Computed values

formula & system & functional & remark & result \\
\hline
monoclinic (P21/c) Hf0.5Zr0.5O2 with Sc on 6.25% of the cation sites and compensating vacancies on 1.56% of the O sites & clamped to the polar phase's (001) plane at -2% biaxial strain, in its own lowest orientation, one quasi-random Hf15Zr15Sc2O63 cell & r2SCAN+rVV10 & - & mean Born dynamical charge of Sc 3.90 e; mean Born dynamical charge of Hf 5.15 e; mean Born dynamical charge of Zr 5.25 e; mean Born dynamical charge of O -2.60 e \\
O-deficient, Sc-doped monoclinic HfO$_{2}$ (P21/c), 6.25% of cation sites holding Sc and 1.56% of O sites empty for charge neutrality & in-plane lattice fixed to the polar phase's (111) plane at +1% biaxial strain, most stable orientation of this phase, one Hf$_{30}$Sc$_{2}$O$_{63}$ special quasirandom structure & r2SCAN+rVV10 & - & mean Born dynamical charge of Sc 3.91 e; mean Born dynamical charge of Hf 5.13 e; mean Born dynamical charge of O -2.57 e \\
wz-GaN with Sc on 41.7% of all cation sites, ordered into alternate cation layers along c & no external stress, supercell composition Ga$_{28}$Sc$_{20}$N$_{48}$ & r2SCAN+rVV10 & - & average Born effective charge of Sc perpendicular to the c axis 3.14 e; average Born effective charge of Sc along the c axis 3.22 e; average Born effective charge of Ga perpendicular to the c axis 2.76 e; average Born effective charge of Ga along the c axis 2.80 e; average Born effective charge of N perpendicular to the c axis -2.91 e; average Born effective charge of N along the c axis -2.98 e \\
polar o-ZrO$_{2}$ co-doped on the cation sublattice with Sc (6.25%) and V (6.25%) & fully relaxed, single Zr$_{28}$Sc$_{2}$V$_{2}$O$_{64}$ SQS & r2SCAN+rVV10 & - & mean Born dynamical charge of Sc 4.14 e; mean Born dynamical charge of Zr 5.41 e; mean Born dynamical charge of V 5.71 e; mean Born dynamical charge of O -2.68 e \\
tetragonal (P42/nmc) ZrO2 with Sc on 6.25% of the cation sites and compensating vacancies on 1.56% of the O sites & clamped to the polar phase's (111) plane at -2% biaxial strain, in its own lowest orientation, one quasi-random Zr30Sc2O63 cell & r2SCAN+rVV10 & - & mean Born dynamical charge of Sc 3.99 e; mean Born dynamical charge of Zr 5.40 e; mean Born dynamical charge of O -2.70 e \\
Sc+Nb co-substituted ZrO$_{2}$ with the tetragonal P42/nmc structure (cation-site fractions: 12.5% Sc, 12.5% Nb) & fully relaxed, single Zr$_{24}$Sc$_{4}$Nb$_{4}$O$_{64}$ SQS & r2SCAN+rVV10 & - & mean Born dynamical charge of Sc 4.11 e; mean Born dynamical charge of Zr 5.48 e; mean Born dynamical charge of Nb 6.12 e; mean Born dynamical charge of O -2.69 e \\
Sc/F co-substituted polar orthorhombic HfO$_{2}$, Sc at 6.25% of the cation sublattice and F at 3.12% of the anion sublattice & fully relaxed, single Hf$_{30}$Sc$_{2}$O$_{62}$F$_{2}$ SQS & r2SCAN+rVV10 & - & mean Born dynamical charge of Sc 3.94 e; mean Born dynamical charge of Hf 5.18 e; mean Born dynamical charge of O -2.58 e; mean Born dynamical charge of F -1.54 e \\
polar o-HfO$_{2}$ co-doped on the cation sublattice with Sc (6.25%) and Ta (6.25%) & fully relaxed, single Hf$_{28}$Sc$_{2}$Ta$_{2}$O$_{64}$ SQS & r2SCAN+rVV10 & - & mean Born dynamical charge of Sc 4.02 e; mean Born dynamical charge of Hf 5.22 e; mean Born dynamical charge of Ta 6.18 e; mean Born dynamical charge of O -2.60 e \\
Sc+V co-substituted ZrO$_{2}$ with the tetragonal P42/nmc structure (cation-site fractions: 9.38% Sc, 9.38% V) & fully relaxed, single Zr$_{26}$Sc$_{3}$V$_{3}$O$_{64}$ SQS & r2SCAN+rVV10 & the cell is held, and may deform if free & mean Born dynamical charge of Sc 4.15 e; mean Born dynamical charge of Zr 5.49 e; mean Born dynamical charge of V 4.99 e; mean Born dynamical charge of O -2.66 e \\
polar o-ZrO$_{2}$ co-doped on the cation sublattice with Sc (6.25%) and Mo (3.12%) & fully relaxed, single Zr$_{29}$Sc$_{2}$MoO$_{64}$ SQS & r2SCAN+rVV10 & - & mean Born dynamical charge of Sc 4.10 e; mean Born dynamical charge of Zr 5.39 e; mean Born dynamical charge of Mo 6.44 e; mean Born dynamical charge of O -2.67 e \\
Sc-doped polar orthorhombic Hf$_{0.5}$Zr$_{0.5}$O$_{2}$ (Pca2₁) with Sc on 12.5% of cation sites and charge-compensating vacancies on 3.12% of O sites & (001) film, +2% biaxial strain, one Hf$_{14}$Zr$_{14}$Sc$_{4}$O$_{62}$ SQS & r2SCAN+rVV10 & - & mean Born dynamical charge of Sc 3.92 e; mean Born dynamical charge of Hf 5.18 e; mean Born dynamical charge of Zr 5.27 e; mean Born dynamical charge of O -2.61 e \\
tetragonal (P42/nmc) ZrO2 with Sc on 6.25% of the cation sites and F on 3.12% of the anion sites & stress-free, one quasi-random Zr30Sc2O62F2 cell & r2SCAN+rVV10 & - & mean Born dynamical charge of Sc 4.00 e; mean Born dynamical charge of Zr 5.41 e; mean Born dynamical charge of O -2.70 e; mean Born dynamical charge of F -1.60 e \\
m-phase ZrO$_{2}$ (P21/c) containing scandium at 6.25% and niobium at 6.25% of all cations & fully relaxed, single Zr$_{28}$Sc$_{2}$Nb$_{2}$O$_{64}$ SQS & r2SCAN+rVV10 & - & mean Born dynamical charge of Sc 4.03 e; mean Born dynamical charge of Zr 5.32 e; mean Born dynamical charge of Nb 6.30 e; mean Born dynamical charge of O -2.65 e \\